| crystal | case | functional | remark | result |
|---|---|---|---|---|
| chlorinated monoclinic HfO2(-111), with 2.3 terminal Cl and 6.9 bridging Cl per nm² | recoil ejection of Cl from the surface, kick along the outward normal to the Cl atom, which has 3 Cl-Hf bonds to the surface and lies 0.47 Å below the highest atom, 1.31 nm² cell at 0 K, one trajectory after a recoil of 5.999 eV | r²SCAN molecular dynamics | the fragment may still share charge with the slab where its flight was stopped | kinetic energy of the chlorine atom's motion normal to the surface at 9.34 fs into the trajectory 5.29 eV; kinetic energy of the chlorine atom's motion normal to the surface at 19.93 fs into the trajectory 4.09 eV; kinetic energy of the chlorine atom's motion normal to the surface at 32.05 fs into the trajectory 3.05 eV; kinetic energy of the chlorine atom's motion normal to the surface at 43.55 fs into the trajectory 2.38 eV; kinetic energy of the chlorine atom's motion normal to the surface at 59.26 fs into the trajectory 1.79 eV; kinetic energy of the chlorine atom's motion normal to the surface at 76.92 fs into the trajectory 1.41 eV |
| (-111) surface of monoclinic ZrO2, originally clean, then Cl-substituted (O replaced by 2 Cl, 0.8 per nm²) | recoil ejection of Cl from the surface, T = 0 K, cell area A = 1.33 nm², E_recoil = 6.208 eV, outward and ⊥ surface, Cl bound to 2 substrate Zr atoms, height −0.16 Å relative to the topmost atom, single trajectory | r²SCAN molecular dynamics | - | kinetic energy of the chlorine atom's motion normal to the surface at 85.04 fs into the trajectory 1.69 eV |